Q: What does r²SCAN on r²SCAN+rVV10 geometries give for a polar o-phase (Pca21) HfO<sub>2</sub> (100) film with 6 layers of metal ions and vacuum on both sides (polar axis c, 1×2 cell, bare, doped with 2 Y for Hf and 1 O vacancy per 51 Å² cell, dopants in the middle layers) (remark: not checked against measurements; the doped film is only metastable)?
A: The energy of solution of cubic bixbyite Y<sub>2</sub>O<sub>3</sub> with formation of monoclinic HfO<sub>2</sub> is 0.744 eV per Y and the magnitude of the dopant-induced change in the vacuum potential step across the slab is 0.43 eV.